Rb2Ag2HfTe4 [#21]
functional: r2SCAN+rVV10
elastic stiffness C11: 43.1 GPa
elastic stiffness C12: 14.9 GPa
elastic stiffness C13: 12.7 GPa
elastic stiffness C22: 35.9 GPa
elastic stiffness C23: 14.9 GPa
elastic stiffness C33: 44.1 GPa

Y3AuIn2 [P4/mmm]
functional: r²SCAN
elastic stiffness C11: 102 GPa
elastic stiffness C12: 45.0 GPa
elastic stiffness C13: 60.8 GPa
elastic stiffness C33: 92.2 GPa
elastic stiffness C44: 43.6 GPa
elastic stiffness C66: 42.4 GPa

Zr2MoO6 [#2]
functional: r2SCAN+U
elastic stiffness C44: 142 GPa
elastic stiffness C55: 103 GPa
elastic stiffness C66: 140 GPa
elastic stiffness C14: -1.5 GPa
elastic stiffness C15: 1.3 GPa
elastic stiffness C16: -7.0 GPa

CuCo(PO4)2 [#11]
functional: r2SCAN+U
elastic stiffness C46: 12.7 GPa